Computed values

We ran r2SCAN on a neutral Zn-on-Al antisite (next to 4 Ag, 3 Al and 5 Zn) in Ag3Zn4Al4 (P-1) (33-atom cell, from the pure elements) and found that its formation enthalpy is -0.01 eV.
We ran LDA on the point defect Y_i^{×} in tetragonal Mn2YGe2 (I4/mmm, #139) (25-atom cell, from the pure elements) (remark: doubtful: it includes the strain energy of another functional's geometry) and found that its formation enthalpy is 1.98 eV.